Simulation summary

[r2SCAN with HSE06 band edges] hexagonal YInO3 (P6_3cm), O_i defect: number of unpaired electrons in the +2 charge state = 0.00, number of unpaired electrons in the +1 charge state = 1, number of unpaired electrons in the 0 charge state = 0.00, number of unpaired electrons in the -1 charge state = 1, number of unpaired electrons in the -2 charge state = 0.00